We ran WC on monoclinic NiCoHfSi2 in C2/m, monoclinic (remark: doubtful: it includes the strain energy of another functional's geometry) and found that its ΔHf is -0.79 eV per atom.

When the (0001) surface of alpha-quartz GeO2 in P3221 (7.5 Å film) is calculated with HSE06@PBE, the ionization energy is 9.56 eV.

We ran PET-OMat-S (machine-learned potential) on the (10-10) face of trigonal Pb3SeTe2 in P-3m1, trigonal (d_slab = 7.8 Å) and found that its surface energy per unit area is 0.30 J/m².

When an isolated sheet of Ga3Te2Se is calculated with r2SCAN, the CBM depth below vacuum is 3.46 eV.

We ran PBEsol on the (110) face of tetragonal ThSi2 in I41/amd, tetragonal (d_slab = 4.3 Å) and found that its DOS near EF (about ±0.2 eV) is 0.612 states/eV per atom.

We ran r2SCAN on the (110) face of orthorhombic Sn4Pd in Ccce, orthorhombic (d_slab = 11.2 Å) and found that its mean distance to the closest neighbouring atom is 2.722 angstrom, its distance between the top and bottom atomic planes of the slab is 10.23 angstrom and its shortest interatomic distance is 2.690 angstrom.

We ran PBEsol on a thin (100)-oriented layer of Au3K2 (thickness ≈ 7 Å, Cu substituted for the outermost Au) and found that its WF is 2.69 eV.

When tetragonal Al2AgCo in P4/mmm, tetragonal is calculated with PBE, the lattice parameter a is 2.881 angstrom, the c-axis lattice parameter is 6.817 angstrom, the calculated density is 6.478 g/cm³, the mean distance to the closest neighbouring atom is 2.570 angstrom and the shortest interatomic distance is 2.473 angstrom.

We ran PBE on trigonal Al2Ni2CoTi in P3m1, trigonal and found that its ΔHf is -0.58 eV per atom.

We ran PBE on In_Se in orthorhombic MgSe2O5 in Pbcn, orthorhombic (1 in every 8 substituted) and found that its total spin magnetic moment of the cell is 1 μB and its largest local spin magnetic moment μ_spin is 0.167 μB.

When the (0001) face of 4H-Ag in P63/mmc, hexagonal (d_slab = 16.4 Å) is calculated with r2SCAN, the mean distance to the closest neighbouring atom is 2.896 angstrom, the distance between the top and bottom atomic planes of the slab is 14.18 angstrom and the shortest interatomic distance is 2.893 angstrom.

When rhombohedral ordered Cd0.4Zn0.6S0.8Se0.2 in R3m, rhombohedral is calculated with LDA, the CBM effective mass is 0.11 mₑ.